Calculated properties

PBEsol at r²SCAN's lattice gives a Be atom occupying an Al lattice site neighboring an O atom occupying an As lattice site in Al1 As1 (charge 0, C3v symmetry, local vibrational mode: the highest of 7, 2-fold degenerate) an ω_harm (64-site cell, 1 k-point) of 570 cm^-1.

DFT (r2SCAN) predicts that a Hf atom occupying a Ti lattice site in B2 Ti1 [P6/mmm, hexagonal] (remark: not checked against measurements; may not be converged with the cell's size) has a defect formation energy of dissolved Hf, chemical potentials fixed by bulk Hf and bulk Ti of 0.49 eV.

DFT-PBEsol gives Al2 Cu1 [I4/mcm, tetragonal] (C16, tension ∥ [110], all other σij = 0) (remark: the same calculation in r2SCAN missed its lab check; the functionals may not fail in the same way; in r2SCAN an instability sets in before the peak) a theoretical tensile strength, taken at the first true-stress peak of 13.5 GPa.

harmonic transition-state theory on r²SCAN+rVV10//rev-vdW-DF2 predicts that cleavage of SiH3Cl* into SiH2Cl* and H* on CsCl-structured RuSi(110) with Ru/Si termination and 7.2 preadsorbed Cl per nm² (simulation cell of 0.97 nm² in the surface plane) (remark: the same calculation in rev-vdW-DF2 missed its lab check on clean surfaces' barriers; the surface itself rearranges; the layer rearranges into a higher form than its reference, and a lower one may exist) has a 300 °C reverse rate constant per site at unit coverages, log10(k/s⁻¹) of 9.0 and a log10(sr) at 300 °C, with sr the reactive sticking coefficient without blocking by the layer of -0.1.

DFT (r2SCAN) predicts that the defect complex of As_Si with off-centre N_Ni in Ni1 Si1 [Pnma, orthorhombic] (MnP-type structure, 96-site supercell, pair separation 3.14 Å, lattice-site separation 2.39 Å, no shared host neighbors, N coordinated by 3 Si and 1 Ni) has a shortest nitrogen-silicon distance of 1.80 Å and an off-centre shift of nitrogen relative to its lattice site of 1.02 Å.

transition-state theory with Eckart tunneling on PW6B95-D3(BJ)//ωB97X-D3(BJ) predicts that the gas-phase oxidative addition Mo(EtCp)2 + CH3OH → MoH(CH3O)(EtCp)2 (remark: the same calculation in ωB97M-V missed its lab check on rates; needs a change of spin, so may be far slower; another path, which needs no crossing of spins, may set the rate; may be far slower at low pressure) has a log₁₀ k∞ at 100 °C (singlet PES, k∞ in cm³ molec⁻¹ s⁻¹) of -21.7, a log₁₀ k∞ at 200 °C (singlet PES, k∞ in cm³ molec⁻¹ s⁻¹) of -20.6, a log₁₀ k∞ at 300 °C (singlet PES, k∞ in cm³ molec⁻¹ s⁻¹) of -19.7 and a log₁₀ k∞ at 400 °C (singlet PES, k∞ in cm³ molec⁻¹ s⁻¹) of -19.1.

HISS gives a vacancy on the Ge site near the interface of HfO2/SiO2 on Si0.75Ge0.25(001) pseudomorphic to Si (Si0.75Ge0.25 side of interface 4 (lower (001) face, against SiO2), 7.3 Å deep, coordinated by 1 Ge + 3 Si) (remark: one site in one model; shallow levels aren't counted; a nearby site is lower; a lower state of another sort isn't counted; the defect moves or rebonds away from this site) a charge state with minimum formation energy at the Si0.75Ge0.25 VBM of 1 e and a favored charge state under n-type-limit conditions, EF = EC of Si0.75Ge0.25 of -2 e.

ωB97M-V//ωB97X-D3(BJ) gives the gas-phase ion-pair formation e⁻ + TeH(NHtBu) → Te(NHtBu)⁺ + H⁻ + e⁻ (remark: not checked against measurements; a ground state's spin is unsure; spin-contaminated) an Eth (thermochemical, 0 K) of 9.29 eV.

LAK on r²SCAN geometries gives an O atom (bonded to 1 In and 2 Ga; 2.85 Å from the defect) at an O vacancy (charge 0; the missing O was bonded to 1 In and 2 Ga; nearest metals Ga at 1.5 Å, In at 1.8 Å, Ga at 2.3 Å, Ga at 3.2 Å and Ga at 3.4 Å) in amorphous InGaO_x (In/Ga = 1/5) (remark: such values missed their lab check; a learned potential made the glass) a ¹⁷O quadrupole coupling constant (C_Q) of 5.61 MHz.

PBEsol on HSE06 geometries predicts that F on O's site next to N on O's site in HfSiO4 [I41/amd] (charge +1, spin 1/2, about Cs symmetry) has a total fluorine spin population of 0.00 electrons, a total hafnium spin population of -0.01 electrons, a total nitrogen spin population of 0.79 electrons, a total oxygen spin population of 0.21 electrons and a total silicon spin population of 0.01 electrons.

DFT-PBEsol predicts that TaC [Fm-3m] (in shear on (110) along [1-10], other stresses relaxed) (remark: not checked against measurements; in r2SCAN an instability sets in before the peak) has an engineering shear strain γ at the ideal shear strength of 21 %.

rev-vdW-DF2 predicts that CH2 adsorbed on Mo(110) precovered with 3.6 PF3 per nm² (1.12 nm² cell) has a smallest bond length between C of the adsorbate and Mo of the surface of 2.18 Å, a smallest bond length between H of the adsorbate and Mo of the surface of 2.02 Å and a longest C–H bond in the adsorbed species of 1.16 Å.

HSE06 on r²SCAN geometries gives an O atom (bonded to 3 Ga; 3.29 Å from the defect) at interstitial H (charge +1; as a hydroxyl; nearest metals Ga at 2.4 Å, Ga at 2.4 Å, Ga at 2.6 Å, Ga at 2.7 Å and Ga at 3.4 Å) in amorphous Ga2O3 (remark: such values missed their lab check; a learned potential made the glass) a ¹⁷O quadrupole coupling constant (C_Q) of 3.34 MHz.

r²SCAN+rVV10//rev-vdW-DF2 predicts that adsorbed cyclo[C(CH3)(SiH2)CHCHCHCH] → adsorbed methylcyclopentadienyl + adsorbed SiH2 on ZrSi2(021), Si-terminated, axes c < a < b (remark: not checked against measurements) has a reaction energy E_rxn, non-interacting separate adsorbates of -0.46 eV.

HISS gives a V_O defect in the vicinity of the polar-face 4H-SiC/nitrided SiO2 interface (5.4 Å into the amorphous SiO2 from interface 2, the C face, (000-1), of 4H-SiC against nitrided SiO2, at a site bonded to 2 Si, Fermi level at the VBM of 4H-SiC, against O2 molecules) (remark: one site in one model; the carrier is trapped on other atoms nearby; its rebonding leaves an atom further out short of a bond; not checked against measurements) a defect formation energy in charge state +1 of 4.20 eV.

hybrid DFT (HSE06) predicts that a Ga dangling bond with three N back-bonds and added NH2 near the SiO2 interface on the polar faces of GaN (Ga-face GaN(0001)/SiO2, interface no. 1, 0.7 Å on the GaN side) (remark: one site in one model; its depth differs with its charge) has a total spin moment in charge state +1 of 1 μ_B and a highest Hirshfeld atomic spin density, on N, q = +1 of 0.73 μ_B.